Task: estimate the DFT-HSE06 result for HgSnBi2 (Fm-3m) (remark: doubtful: it includes the strain energy of another functional's geometry).
Answer: formation energy per atom 0.13 eV atom⁻¹

Task: estimate the r2SCAN+D3(BJ) result for AuBF5 (P4/n).
Answer: unit-cell edge length a 6.639 Å, c 4.064 Å, mass density 5.612 g/cm³ and average nearest-neighbor distance 1.583 Å

Q: What does revPBE0 give for Ba2GaO3Br (P4/nmm) (at 9 gigapascals)?
A: The calculated Eg (direct) is 4.678 eV.

Task: estimate the DFT-HSE06 result for TiIrCu4 (F-43m).
Answer: formation energy per atom -0.13 eV atom⁻¹

Q: What does DFT-r2SCAN give for ordered Ga0.8Al0.2As (I-4) ((001) biaxial strain, ε = +0.5%)?
A: The out-of-plane strain ε⊥ for the (001) orientation is -0.437 %.

Task: estimate the TM result for SrAgAs (P-6m2).
Answer: density of states N(E) averaged over approximately EF ± 0.2 eV 0.190 states/eV per atom and average band velocity magnitude at EF 3.540 10⁵ m/s

Q: What does DFT-HSE06 give for MgScNO (Pbcm) (at 4.5 gigapascals)?
A: The calculated bandgap is 2.71 eV.

Q: What does DFT-r2SCAN give for Na2ZnSnSe4 (I-42m) (at 2 gigapascals) (remark: doubtful)?
A: The electron effective mass is 0.46 m₀.

Q: What does SevenNet-0 (machine-learned potential) give for Y2AuPt3 (P4mm)?
A: The lowest q = 0 optical phonon frequency ν_opt (minus sign if imaginary) is 35.03 1/cm.

Q: What does DFT (LDA) give for In3AlNP3 (Amm2)?
A: The calculated bandgap is 0.00 eV.

Task: estimate the SevenNet-l3i5+D3(BJ) (machine-learned potential) result for ordered Al0.5Ga0.5S (Cm).
Answer: cell volume per atom 21.5 Å^3/atom

Task: estimate the DFT-HSE06 result for VHf2NbO8 (Cmm2).
Answer: calculated bandgap 2.53 eV

Task: estimate the DFT-HSE06 result for Al5AgSeS7 (R3m).
Answer: cell volume per atom 18.8 Å^3/atom

Q: What does DFT-PBEsol give for Pt3Ni (P4/mmm)?
A: The density of states N(E) averaged over approximately EF ± 0.2 eV is 1.490 states/eV per atom, the average band velocity magnitude at EF is 3.265 10⁵ m/s, the near-EF spin polarization is -20.53 % and the largest on-site spin moment is 0.784 Bohr magnetons.

Task: estimate the DFT-r2SCAN result for C2I4O2Pt2 (C2/c) (-2.25% biaxial strain in the (001) plane, other dimensions held) (remark: doubtful).
Answer: electron effective mass 1.63 m₀

Task: estimate the MN12-SX result for Mg3Nb6O11 (P-3m1) ((0001) biaxial strain, ε = -0.75%).
Answer: calculated Eg (direct) 1.818 eV

Q: What does PET-OMat-S (machine-learned potential) give for Li2CaAsP (Fmm2) (Fmm2 ordering)?
A: The Hill shear modulus is 25.55 GPa, the E_VRH is 64.95 GPa, the maximum zone-centre phonon frequency ω_max of the modelled cell is 431.6 1/cm, the ΔE relative to the I4mm configuration is -1.496 meV atom⁻¹, the Poisson's ratio from the Hill-averaged bulk and shear moduli is 0.271 and the longitudinal sound speed in the polycrystalline material is 5.278 km s⁻¹.

Q: What does v2-sregTM give for C8H5BrN2O6 (P-1) (remark: doubtful)?
A: The electron effective mass is 9.13 m₀.

Q: What does MACE-MPA-0 (machine-learned potential) give for HoFe3Cu2 (P6/mmm)?
A: The formation energy per atom is -0.02 eV atom⁻¹.

Task: estimate the PET-OMAD-S (machine-learned potential) result for cubic KNbO3 (uniaxially strained by +3% along [001]).
Answer: elastic strain energy 11.92 meV atom⁻¹ and σ (uniaxial, tension positive) 9.657 GPa

Q: What does SevenNet-0 (machine-learned potential) give for SrAg2SnS3Se (P21)?
A: The bulk modulus is 28 GPa.

Q: What does DFT-PBEsol give for Fe3B (I-42m) ((001) plane strained biaxially by +3%, remaining dimensions unchanged)?
A: The average nearest-neighbor distance is 2.149 Å, the minimum first-shell distance around B is 2.135 Å and the longest B–X distance (X = first-shell neighbor) is 2.187 Å.

Q: What does DFT-r2SCAN give for ordered BaSi0.25Ge0.75 (Cm) (uniaxially strained by -1.6% along [010])?
A: The longest Ge–X distance (X = first-shell neighbor) is 2.633 Å and the mean lateral strain ε_lat is 0.282 %.

Q: What does PET-OMat-S (machine-learned potential) give for ordered Rh5Sn0.5Ge2.5 (Pm) ((001) biaxial strain, ε = +3%)?
A: The cell volume per atom is 15.2 Å^3/atom.

Task: estimate the DFT-r2SCAN result for MoCo3 (I4/mmm).
Answer: net spin moment 0.55 μB/atom

Q: What does MACE-MPA-0 (machine-learned potential) give for Sr3Sc3Ge2NbO14 (P321)?
A: The Hill shear modulus is 16.77 GPa, the E_VRH is 47.40 GPa, the elastic stiffness c11 is 112.2 GPa, the elastic stiffness c12 is 96.24 GPa, the elastic stiffness c13 is 54.13 GPa and the elastic stiffness c33 is 189.0 GPa.

Q: What does DFT-PBEsol give for NpCuSbO (P4/nmm)?
A: The cell volume per atom is 17.0 Å^3/atom.

Task: estimate the TM result for Mg2PdO3 (Immm) (remark: doubtful: it includes the strain energy of another functional's geometry).
Answer: formation energy per atom -1.85 eV atom⁻¹

Q: What does DFT-r2SCAN give for Ge3Si6C (R3m)?
A: The density of states N(E) averaged over approximately EF ± 0.2 eV is 0.046 states/eV per atom.

Task: estimate the r2SCAN50 result for Ga3VO7 (R3m).
Answer: calculated Eg (direct) 8.655 eV

Q: What does DFT-PBEsol give for SrCaPt4Sb4 (P4mm) ((001) biaxial strain, ε = +3%) (remark: doubtful)?
A: The density of states N(E) averaged over approximately EF ± 0.2 eV is 0.519 states/eV per atom and the elastic strain energy is 10.56 meV atom⁻¹.

Task: estimate the PBEsol+D3(BJ) result for MgCd3STe3 (P3m1) (remark: doubtful: it includes the strain energy of another functional's geometry).
Answer: formation energy per atom -0.49 eV atom⁻¹